Computed values

- magnesium copper phosphide (MgCuP) (P4/nmm), (001) surface, slab thickness = 18.3 Å: HSE06 electron affinity 2.44 eV
- InGa3Al2N6 (P31m), (10-10) surface, 9.6 Å film: r2SCAN electron affinity 3.86 eV